DFT results

- TlZr3C2S2 in No. 166: r2SCAN B0 95 GPa
- BeNaP in No. 194: r2SCAN+rVV10 crystal density 2.06 g/cm3, energy above the convex hull of competing phases -112 meV/atom, E_coh per atom 3.44 eV per atom